DFT results

Ra2SrPo3 (P-3m1)
functional: HSE06 hybrid DFT
calculated smallest direct gap: 2.264 eV
hole mass (harmonic mean over directions): 0.292 m_e

CuInSn (P42/mmc)
functional: HSE06 hybrid DFT
remark: doubtful: it includes the strain energy of another functional's geometry
energy of formation: -0.02 eV/atom

(100) HfRhPtIn surface (I-4m2), d_slab = 4.2 Å
functional: r²SCAN+SOC
remark: doubtful: it includes the strain energy of another functional's geometry
surface energy: 1.66 J/m2

Zn2SiF8 (C2/m)
functional: DD-r²SCANH
calculated band gap: 10.48 eV

CuNiSbS3 (P212121)
functional: r²SCAN+rVV10
calculated band gap: 0.46 eV

BiSb5SeTe8 (P1), neutral Te vacancy (site 8 of 8), 30-atom simulation cell, with respect to the elemental phases
functional: DFT-LDA
remark: doubtful: it includes the strain energy of another functional's geometry
defect formation energy: 1.97 eV

Al6Ge5 (R-3c), Cl substitutional on Al, sublattice concentration 1/24
functional: MACE-MPA-0 (machine-learned potential)
substitution energy: -0.30 eV

In3GaPSb3 (R3m), (11-20) surface, 4.4 Å film
functional: HSE06 hybrid DFT
ionization energy: 5.32 eV